Calculated properties

formula & symmetry & case & method & remark & result \\
\hline
Al5W & P6_322, no. 182 & (10-10) top surface, current along [-12-10], single crystal with fully diffuse surfaces & r2SCAN + a Boltzmann size-effect model & not checked against measurements; its bulk resistivity comes from a calculation that missed its lab check & electrical resistivity at T = 295 K for a square cross-section interconnect line with 5 nm width 48.8 μΩ·cm; electrical resistivity at T = 295 K for a square cross-section interconnect line with 10 nm width 29.9 μΩ·cm; electrical resistivity at T = 295 K for a square cross-section interconnect line with 20 nm width 20.0 μΩ·cm \\
B19 WIr & Pmma & (111) top surface, current in that plane and perpendicular to [1-10], single crystal with fully diffuse surfaces & r2SCAN + a Boltzmann size-effect model & not checked against measurements; its bulk resistivity comes from a calculation that missed its lab check & electrical resistivity at T = 295 K for a square cross-section interconnect line with 5 nm width 28.7 μΩ·cm; electrical resistivity at T = 295 K for a square cross-section interconnect line with 10 nm width 20.1 μΩ·cm; electrical resistivity at T = 295 K for a square cross-section interconnect line with 20 nm width 15.7 μΩ·cm \\
MgAg2In & Fm-3m & (110) top surface, current along [1-10], single crystal with fully diffuse surfaces & r2SCAN + a Boltzmann size-effect model & not checked against measurements; its bulk resistivity comes from a calculation that missed its lab check; the lattice has imaginary phonons at 295 K in one or more functionals & electrical resistivity at T = 295 K for a square cross-section interconnect line with 5 nm width 32.7 μΩ·cm; electrical resistivity at T = 295 K for a square cross-section interconnect line with 10 nm width 19.2 μΩ·cm; electrical resistivity at T = 295 K for a square cross-section interconnect line with 20 nm width 12.4 μΩ·cm \\
ZrSi2 (zirconium disilicide) & Cmcm, no. 63 & averaged over orientations, single crystal with fully diffuse surfaces & r2SCAN + spin-orbit coupling + a Boltzmann size-effect model & not checked against measurements; its bulk resistivity comes from a calculation that missed its lab check & electrical resistivity at T = 295 K for a square cross-section interconnect line with 5 nm width 76.7 μΩ·cm; electrical resistivity at T = 295 K for a square cross-section interconnect line with 10 nm width 48.4 μΩ·cm; electrical resistivity at T = 295 K for a square cross-section interconnect line with 20 nm width 33.9 μΩ·cm; electrical resistivity at T = 295 K for a square cross-section interconnect line with 50 nm width 25.3 μΩ·cm \\
epsilon-Cu3Sn & Pmmn, no. 59 & (001) top surface, current along [100], single crystal with fully diffuse surfaces, with the a axis shorter than b & r2SCAN + a Boltzmann size-effect model & not checked against measurements; its bulk resistivity comes from a calculation that missed its lab check & electrical resistivity at T = 295 K for a square cross-section interconnect line with 5 nm width 22.9 μΩ·cm; electrical resistivity at T = 295 K for a square cross-section interconnect line with 10 nm width 14.1 μΩ·cm; electrical resistivity at T = 295 K for a square cross-section interconnect line with 20 nm width 9.59 μΩ·cm \\
LuOs2Si2 & I4/mmm, no. 139 & averaged over orientations, single crystal with fully diffuse surfaces & r2SCAN + spin-orbit coupling + a Boltzmann size-effect model & not checked against measurements; its bulk resistivity comes from a calculation that missed its lab check & electrical resistivity at T = 295 K for a square cross-section interconnect line with 5 nm width 50.3 μΩ·cm; electrical resistivity at T = 295 K for a square cross-section interconnect line with 10 nm width 37.4 μΩ·cm; electrical resistivity at T = 295 K for a square cross-section interconnect line with 20 nm width 31.1 μΩ·cm; electrical resistivity at T = 295 K for a square cross-section interconnect line with 50 nm width 27.6 μΩ·cm \\
YNi4Si & Cmmm, no. 65 & (001) top surface, current along [110], single crystal with fully diffuse surfaces, with the a axis shorter than b & r2SCAN + a Boltzmann size-effect model & not checked against measurements; its bulk resistivity comes from a calculation that missed its lab check & electrical resistivity at T = 295 K for a square cross-section interconnect line with 5 nm width 31.0 μΩ·cm; electrical resistivity at T = 295 K for a square cross-section interconnect line with 10 nm width 22.3 μΩ·cm; electrical resistivity at T = 295 K for a square cross-section interconnect line with 20 nm width 17.9 μΩ·cm \\
SrAu5 & P6/mmm & (0001) top surface, current along [11-20], single crystal with fully diffuse surfaces & r2SCAN + a Boltzmann size-effect model & not checked against measurements; its bulk resistivity comes from a calculation that missed its lab check & electrical resistivity at T = 295 K for a square cross-section interconnect line with 5 nm width 54.1 μΩ·cm; electrical resistivity at T = 295 K for a square cross-section interconnect line with 10 nm width 38.8 μΩ·cm; electrical resistivity at T = 295 K for a square cross-section interconnect line with 20 nm width 30.7 μΩ·cm \\